Q: What does DFT-r2SCAN give for hexagonal LaGaBi<sub>2</sub> in P6/mmm?
A: The DOS within ~0.4 eV of E<sub>F</sub> is 0.264 states/eV per atom.

Q: What does r2SCAN+rVV10 give for α-nickel(II) molybdate (biaxial ε<sub>∥</sub> = +1.6%, (100) plane)?
A: The CBM effective mass is 1.92 m_e.